Formula, Symmetry, Case, Method, Remark, "Theoretical tensile strength, taken at the first true-stress peak [GPa]", Nominal tensile strain at the stress maximum [%], Change in ideal tensile strength relative to the pure host [%]
Mo, Im-3m, "ordered alloy with Zr on 1 of 16 Mo sites, neutral Mo15Zr cell of symmetry Pm-3m, in tension along [100], other stresses relaxed", RPBE, not checked against measurements; earlier instabilities weren't tested, 24.9, 12.5, -9.0
copper, Fm3̄m, "ordered alloy with antimony at a site fraction x = 1/16 on the copper sublattice, neutral Cu15Sb cell of symmetry Im-3m, in tension along [110], other stresses relaxed", r2SCAN, not checked against measurements; earlier instabilities weren't tested, 4.02, 7.5, -26.1